formula; symmetry; method; magnetic moment [μB per atom]
Pt2RhCo4Ni; #123; r2SCAN; 1.32